Q: What does HSE give for bismuth tribromide (BiBr3) (space group Immm, no. 71)?
A: The calculated band gap is 2.10 eV.

Task: estimate the r²SCAN result for BeHf2SiTe (space group P-6m2, no. 187).
Answer: calculated band gap 0.00 eV

Task: estimate the r²SCAN+rVV10 result for NH4GeH2Cl (space group P-1, no. 2).
Answer: calculated band gap 2.82 eV

Task: estimate the G0W0 with spin-orbit coupling result for PbLi2GeO4 (space group I-42m, no. 121).
Answer: calculated band gap 4.04 eV